initially bare Si(100), with buckled dimers (p(2×2)), then modified (added HCl: 0.8 per nm²), recoil ejection of SiCl from the surface, kick along the outward normal to the group SiCl as a whole, which has 3 Si-Si bonds to the surface and whose Si lies 1.94 Å below the highest atom, 1.18 nm² cell at 0 K
functional: HSE06 on r2SCAN geometries
remark: the same calculation in r2SCAN missed its lab check on differences between elements' cohesive energies
energy cost of removing a neutral SiCl group with both fragment and surface held rigid: 6.42 eV

Si0.5Ge0.5(100)-(2×1), with one H on each dimer atom, then modified (H replaced by F: 1.6 per nm²), recoil ejection of SiF from the surface, SiF launched as a whole along the outward normal, its Si having 3 bonds to surface Ge and lying 1.53 Å below the outermost atom, 1.22 nm² surface cell, T = 0 K
functional: PBEsol on r2SCAN geometries
remark: not checked against measurements
energy cost of removing a neutral SiF group with both fragment and surface held rigid: 5.81 eV

initially bare TiN(100), then modified (added F: 5.6 per nm²), recoil ejection of F from the surface, kick along the outward normal to the F atom, which has 1 F-Ti bond to the surface and is outermost, 0.71 nm² cell at 0 K
functional: r2SCAN+rVV10 on r2SCAN geometries
remark: not checked against measurements
rigid dissociation energy for loss of neutral F (no atoms relaxed): 6.09 eV

α-cristobalite SiO2(101) with 4.9 Si-H per nm², recoil ejection of H from the surface, hydrogen at the very top of the slab, attached through 1 H–Si bond, recoiling perpendicularly outward, 0 K, 1.63 nm² cell
functional: DFT-r2SCAN
remark: not checked against measurements
rigid dissociation energy for loss of neutral H (no atoms relaxed): 4.29 eV

hydroxylated monoclinic ZrO2(-111), with 4.5 bridging OH per nm², recoil ejection of OH from the surface, kick along the outward normal to the group OH as a whole, which has 2 O-Zr bonds to the surface and whose O lies 0.39 Å below the highest atom, 1.33 nm² cell at 0 K
functional: DFT-r2SCAN
remark: not checked against measurements
energy cost of removing a neutral OH group with both fragment and surface held rigid: 5.62 eV

p(2×2)-reconstructed clean Ge(100) with buckled dimers, recoil ejection of Ge from the surface, kick 25° from the outward normal at a random open azimuth to the Ge atom, which has 3 Ge-Ge bonds to the surface and is outermost, 1.28 nm² cell at 0 K
functional: PBEsol on r2SCAN geometries
remark: the same calculation in r2SCAN missed its lab check on differences between elements' cohesive energies
rigid dissociation energy for loss of neutral Ge (no atoms relaxed): 5.23 eV

reorganized amorphous Si3N4 network with fluorine and NH present, recoil ejection of N from the surface, T = 0 K, cell area A = 1.16 nm², outward recoil ⊥ surface, N bound to 3 substrate Si atoms, height −1.35 Å relative to the topmost atom
functional: HSE06 on r2SCAN geometries
remark: not checked against measurements; a learned potential made the glass
rigid dissociation energy for loss of neutral N (no atoms relaxed): 9.60 eV